According to r²SCAN, BaPd6Au6 (Immm) has a principal component of the electric field gradient at the barium site of 0.87 ×10²¹ V/m², an asymmetry parameter of the electric field gradient at Ba of 0.56, an abs(CQ) for Ba of 4.97 MHz and a max. NQR freq. (Ba) of 2.61 MHz.

At the r²SCAN level, Be2Lu3Si4 (C2/m) shows a principal component of the electric field gradient at the beryllium site of -0.07 ×10²¹ V/m², an asymmetry parameter of the electric field gradient at Be of 0.90, an abs(CQ) for Be of 0.091 MHz and a max. NQR freq. (Be) of 0.051 MHz.

According to r²SCAN, Ti2PdPt (P4/mmm) has a principal component of the electric field gradient at the titanium site of -0.69 ×10²¹ V/m², an asymmetry parameter of the electric field gradient at Ti of 0.36, an abs(CQ) for Ti of 4.11 MHz, a max. NQR freq. (Ti) of 0.870 MHz, a principal component of the electric field gradient at the palladium site of -0.63 ×10²¹ V/m² and an asymmetry parameter of the electric field gradient at Pd of 0.00.

At the r²SCAN level, MnTiB (P-62m) shows a principal component of the electric field gradient at the titanium site of -0.28 ×10²¹ V/m², an asymmetry parameter of the electric field gradient at Ti of 0.01, an abs(CQ) for Ti of 1.66 MHz, a max. NQR freq. (Ti) of 0.357 MHz, a principal component of the electric field gradient at the manganese site of 2.84 ×10²¹ V/m² and an asymmetry parameter of the electric field gradient at Mn of 0.62.

According to r²SCAN, ZnAl2 (I4/mmm) has a principal component of the electric field gradient at the zinc site of -1.44 ×10²¹ V/m², an asymmetry parameter of the electric field gradient at Zn of 0.00, an abs(CQ) for Zn of 4.24 MHz, a max. NQR freq. (Zn) of 1.27 MHz, a principal component of the electric field gradient at the aluminum site of 0.18 ×10²¹ V/m² and an asymmetry parameter of the electric field gradient at Al of 0.00.

At the r²SCAN level, copper(II) oxysulfate (Cu2O(SO4)) (C2/m) shows a principal component of the electric field gradient at the sulfur site of -1.89 ×10²¹ V/m², an asymmetry parameter of the electric field gradient at S of 0.88, an abs(CQ) for S of 3.17 MHz and a max. NQR freq. (S) of 1.78 MHz.

According to r²SCAN, La4Si3 (I-43d) has a principal component of the electric field gradient at the lanthanum site of -6.59 ×10²¹ V/m², an asymmetry parameter of the electric field gradient at La of 0.00, an abs(CQ) for La of 32.8 MHz, a max. NQR freq. (La) of 7.03 MHz, a principal component of the electric field gradient at the silicon site of 1.63 ×10²¹ V/m² and an asymmetry parameter of the electric field gradient at Si of 0.00.

At the r²SCAN level, Mg7Y (P-6m2) shows a principal component of the electric field gradient at the yttrium site of 4.48 ×10²¹ V/m² and an asymmetry parameter of the electric field gradient at Y of 0.00.

At the r²SCAN level, Mo2TaZr (Imm2) shows a principal component of the electric field gradient at the zirconium site of 3.65 ×10²¹ V/m², an asymmetry parameter of the electric field gradient at Zr of 0.40, an abs(CQ) for Zr of 15.5 MHz, a max. NQR freq. (Zr) of 4.53 MHz, a principal component of the electric field gradient at the tantalum site of 7.54 ×10²¹ V/m² and an asymmetry parameter of the electric field gradient at Ta of 0.52.

According to r²SCAN, AgRhS2 (R-3m) has a principal component of the electric field gradient at the silver site of -20.9 ×10²¹ V/m², an asymmetry parameter of the electric field gradient at Ag of 0.00, a principal component of the electric field gradient at the rhodium site of 5.02 ×10²¹ V/m², an asymmetry parameter of the electric field gradient at Rh of 0.00, a principal component of the electric field gradient at the sulfur site of 1.87 ×10²¹ V/m² and an asymmetry parameter of the electric field gradient at S of 0.00.

At the r²SCAN level, Al2CuIr2FeZr2 (P-4m2) shows a principal component of the electric field gradient at the copper site of -0.42 ×10²¹ V/m², an asymmetry parameter of the electric field gradient at Cu of 0.00, an abs(CQ) for Cu of 2.22 MHz, a max. NQR freq. (Cu) of 1.11 MHz, a principal component of the electric field gradient at the aluminum site of -0.37 ×10²¹ V/m² and an asymmetry parameter of the electric field gradient at Al of 0.95.

According to r²SCAN, RuCs2O2F4 (C2/m) has a principal component of the electric field gradient at the cesium site of -2.22 ×10²¹ V/m², an asymmetry parameter of the electric field gradient at Cs of 0.73, an abs(CQ) for Cs of 0.184 MHz, a max. NQR freq. (Cs) of 0.037 MHz, a principal component of the electric field gradient at the ruthenium site of -12.8 ×10²¹ V/m² and an asymmetry parameter of the electric field gradient at Ru of 0.05.

According to r²SCAN, Zn2Ca2BaSi2 (R-3m) has a principal component of the electric field gradient at the silicon site of -1.43 ×10²¹ V/m² and an asymmetry parameter of the electric field gradient at Si of 0.00.

According to r2SCAN+U, PuNaFr2Cl6 (Fm-3m) has a principal component of the electric field gradient at the francium site of 0.078 ×10²¹ V/m², an asymmetry parameter of the electric field gradient at Fr of 0.00, a principal component of the electric field gradient at the sodium site of -0.079 ×10²¹ V/m², an asymmetry parameter of the electric field gradient at Na of 0.00, an abs(CQ) for Na of 0.198 MHz and a max. NQR freq. (Na) of 0.099 MHz.

According to r²SCAN, SnEuTeO6 (P312) has a principal component of the electric field gradient at the europium site of -5.58 ×10²¹ V/m², an asymmetry parameter of the electric field gradient at Eu of 0.08, an abs(CQ) for Eu of 122 MHz, a max. NQR freq. (Eu) of 36.5 MHz, a principal component of the electric field gradient at the tin site of 5.89 ×10²¹ V/m² and an asymmetry parameter of the electric field gradient at Sn of 0.00.

According to r2SCAN+rVV10, In5MgSe8 (F-43m) has a principal component of the electric field gradient at the magnesium site of 0.00 ×10²¹ V/m².